DFT results

1. orthorhombic IrSi$_{2}$Ti in No. 26: PBEsol+DMFT largest paramagnetic-state d-shell local moment at long times 0.199 μB, largest instantaneous d-shell moment m$_{inst}$ 1.641 μB, quasi-particle mass in units of the bare band mass 1.140
2. Na3Ag2AuC6 in C2/m: optB88-vdW formation energy 0.31 eV per atom
3. cubic AsBaNa in No. 216: PBEsol (remark: doubtful) static ε$_{r}$ 11.2
4. rhombohedral C$_{2}$TaZr in No. 166: LDA density of states within about 0.2 eV of the Fermi energy 0.282 states/eV per atom, mean Fermi velocity ⟨v$_{F}$⟩ 7.226 10⁵ m/s